Simulation summary

| Formula | Symmetry | Method | Theoretical band gap Eg [eV] |
|---|---|---|---|
| SrHgF4 | Pmc21 | hybrid DFT (HSE06) | 4.32 |
| Mg4N2Se | No. 166 | r2SCANh | 1.84 |